Computed values

Q: What does PBEsol+SOC give for ErZnAsO (R-3m)?
A: The DOS within ~0.2 eV of EF is 1.527 states/eV per atom, the maximum site-projected spin moment is 2.527 Bohr magnetons and the highest atom-resolved orbital moment mL in absolute value is 3.146 Bohr magnetons.

Task: estimate the DFT (PBEsol) result for CsAuZnTe₂ (Cmme).
Answer: total (electronic + ionic) dielectric constant 12.8

Task: estimate the HSE06 hybrid DFT result for Sr2MnO3 (Immm) (+1% uniaxial strain along [010], other dimensions held).
Answer: DOS within ~0.2 eV of EF 0.079 states/eV per atom, spin polarization near EF -3.90 %, strain energy 1.034 meV per atom and applied uniaxial stress (σ > 0 for tension) 2.227 GPa

Task: estimate the PET-OMat-S (machine-learned potential) result for Sn₃SiO₈ (R3̄).
Answer: K0 216 GPa

Task: estimate the r2SCAN meta-GGA result for Na₂CuAs (Cmcm) (-1% uniaxial strain along [001]) (remark: without LO-TO splitting).
Answer: top zone-centre optical mode 297 1/cm

Q: What does DFT-LDA give for Ra₃Sr₃SO₅ (Cm) (remark: doubtful)?
A: The direction-averaged hole mass mh (harmonic mean) is 1.381 m0.

Task: estimate the WC result for TaTiSi₂As₂ (P4mm).
Answer: V/N 15.7 A^3/atom

Q: What does HSE06 hybrid DFT give for Ir₂PtNi (I4̄m2) (-0.75% biaxial strain in the (001) plane)?
A: The computed band gap is 0.00 eV.

Q: What does r2SCAN meta-GGA give for LiNaGeF₆ (P312)?
A: The lowest zone-centre optic mode frequency (negative when imaginary) is 124.3 1/cm, the one-third of the trace of the high-frequency dielectric tensor is 1.911, the directionally averaged long-wavelength refractive index is 1.383 and the refractive index difference ne − no is -0.023.

Task: estimate the DFT (PBEsol) result for TiRu₂CN₂ (Cm).
Answer: DOS within ~0.2 eV of EF 0.553 states/eV per atom, isotropically averaged Drude plasma energy 2.696 eV and direction-averaged resistivity scaling figure of merit (ρ0λ) 17.83 10⁻¹⁶ Ω m²

Q: What does DFT-LDA give for LiSrP (P6̄m2) (+2.4% biaxial strain in the (11-20) plane, other dimensions held)?
A: The lowest zone-centre optic mode frequency (negative when imaginary) is 114.5 1/cm.

Task: estimate the SevenNet-0 (machine-learned potential) result for NiAuSn (I4/mmm) (remark: without LO-TO splitting).
Answer: top zone-centre optical mode 177 1/cm

Task: estimate the BLYP result for Mg₅PdAl (P4/mmm).
Answer: E_f -0.33 eV/atom

Task: estimate the PET-OMat-S (machine-learned potential) result for Hg₄SSeTe₂ (R3m).
Answer: lowest zone-centre optic mode frequency (negative when imaginary) 17.36 1/cm

Task: estimate the PBEsol+DMFT result for TiNiGa (I4mm).
Answer: maximum long-time d-shell magnetic moment in the paramagnetic phase 0.280 Bohr magnetons, largest instantaneous d-shell moment m_inst 1.648 Bohr magnetons and m*/m_band 1.310

Task: estimate the r2SCAN meta-GGA result for CaRu₂Al₃ (P4/mmm) (remark: without LO-TO splitting).
Answer: top zone-centre optical mode 397 1/cm